LiBaSF [P4/nmm] by r2SCAN meta-GGA → mean Bader basin volume V_Bader of Li 3.5 Å³, mean Bader basin volume V_Bader of Ba 24.8 Å³, mean Bader basin volume V_Bader of S 36.6 Å³, mean Bader basin volume V_Bader of F 14.7 Å³
La-Pt-Al compound La₄PtAl [P2₁/m] by r2SCAN meta-GGA → mean Bader basin volume V_Bader of La 27.0 Å³, mean Bader basin volume V_Bader of Pt 34.5 Å³, mean Bader basin volume V_Bader of Al 35.2 Å³
CsCeCoS3 [Cmcm] by r2SCAN+rVV10 → mean Bader basin volume V_Bader of Cs 36.8 Å³, mean Bader basin volume V_Bader of Ce 18.9 Å³, mean Bader basin volume V_Bader of Co 13.4 Å³, mean Bader basin volume V_Bader of S 31.3 Å³
Cs2TiF6 [Fm-3m] by r2SCAN meta-GGA → mean Bader basin volume V_Bader of Cs 35.3 Å³, mean Bader basin volume V_Bader of Ti 6.4 Å³, mean Bader basin volume V_Bader of F 16.3 Å³